First-principles data

Task: estimate the DFT (LDA) result for IrCo3Si8 (No. 65).
Answer: formation enthalpy -0.6 eV atom⁻¹

Q: What does DFT-PBE give for ScSi2TaO8 (No. 82)?
A: The formation enthalpy is -2.9 eV atom⁻¹.

Task: estimate the optB88-vdW result for Pd2CoNiO4 (P2/m) (remark: doubtful: it includes the strain energy of another functional's geometry).
Answer: formation enthalpy -1.0 eV atom⁻¹

Task: estimate the DFT (LDA) result for Cd4STe2Se (No. 25).
Answer: formation enthalpy -0.5 eV atom⁻¹

Task: estimate the DFT-PBE result for SiSn (No. 8).
Answer: formation enthalpy 0.1 eV atom⁻¹

Task: estimate the revPBE result for MgRh6P4 (P-6m2) (remark: doubtful: it includes the strain energy of another functional's geometry).
Answer: formation enthalpy -0.7 eV atom⁻¹

Q: What does DFT-PBEsol give for Pb4Sn2Ta2O13 (Imm2)?
A: The formation enthalpy is -2.0 eV atom⁻¹.

Task: estimate the DFT-PBE result for TiPd2Hg (No. 225) (remark: doubtful: it includes the strain energy of another functional's geometry).
Answer: formation enthalpy -0.3 eV atom⁻¹

Q: What does SCAN give for ZnGeTe2 (R-3m) (remark: doubtful: it includes the strain energy of another functional's geometry)?
A: The formation enthalpy is -0.1 eV atom⁻¹.

Task: estimate the DFT (LDA) result for Hg3Zn3STe5 (P3m1) (remark: doubtful: it includes the strain energy of another functional's geometry).
Answer: formation enthalpy -0.3 eV atom⁻¹

Task: estimate the DFT-r2SCAN result for SnGePb3 (Cm).
Answer: formation enthalpy 0.2 eV atom⁻¹

Q: What does DFT-r2SCAN give for TiCoNiAl (No. 99) (remark: doubtful: it includes the strain energy of another functional's geometry)?
A: The formation enthalpy is -0.5 eV atom⁻¹.

Q: What does DFT (LDA) give for In2NSb (No. 156)?
A: The formation enthalpy is 0.2 eV atom⁻¹.

Task: estimate the DFT-r2SCAN result for TiTaCu6 (No. 25).
Answer: formation enthalpy 0.0 eV atom⁻¹

Task: estimate the optB88-vdW result for ZrW3Si2Ge2 (Pmm2) (remark: doubtful: it includes the strain energy of another functional's geometry).
Answer: formation enthalpy 0.1 eV atom⁻¹

Task: estimate the MACE-MPA-0 (machine-learned potential) result for Nb2CGa MAX phase (No. 194).
Answer: formation enthalpy -0.6 eV atom⁻¹

Q: What does DFT-PBE give for BaSr2Ru3O9 (No. 65)?
A: The formation enthalpy is -1.8 eV atom⁻¹.

Task: estimate the DFT-r2SCAN result for GaAlN2 (No. 160) (ordered, space group R3m, 38% unlike pairs).
Answer: formation enthalpy -1.1 eV atom⁻¹

Task: estimate the SevenNet-l3i5 (machine-learned potential) result for Zr2Ta2WRe (No. 12).
Answer: formation enthalpy -0.2 eV atom⁻¹

Task: estimate the MACE-MPA-0 (machine-learned potential) result for Sc2AlN3 (No. 119) (remark: doubtful: it relaxed to a cell whose proportions differ from the given one's by over 8%).
Answer: formation enthalpy -1.5 eV atom⁻¹

Task: estimate the PBE+D3(BJ) result for W2Ti2S3Se5 (No. 156).
Answer: formation enthalpy -0.9 eV atom⁻¹

Task: estimate the SevenNet-l3i5 (machine-learned potential) result for PdRu2Si3 (P4mm).
Answer: formation enthalpy -0.4 eV atom⁻¹

Q: What does PET-OMAD-S (machine-learned potential) give for WMoSSe3 (No. 156) (remark: doubtful: it includes the strain energy of another functional's geometry)?
A: The formation enthalpy is -0.7 eV atom⁻¹.

Task: estimate the MACE-MPA-0 (machine-learned potential) result for CaMgHfGe2 (No. 65).
Answer: formation enthalpy -0.5 eV atom⁻¹